Simulation summary

1. Fddd InOF(011)/I4/mmm Na2HgO2(001) junction: r2SCAN+rVV10 ideal work of separation 0.64 J/m2, shortest distance across the interface 2.18 Å, interface dipole 2.02 eV
2. VPt/ZnO(0001): r²SCAN interfacial energy γ -0.88 J/m2